| Crystal | Symmetry | Functional | Remark | Average electron effective mass [m0] |
|---|---|---|---|---|
| TiSiC2 | P-4m2 | DFT-r2SCAN | - | 0.52 |
| yttrium tantalate (YTaO4) | Cmc2_1, orthorhombic | DFT-r2SCAN | doubtful | 1.59 |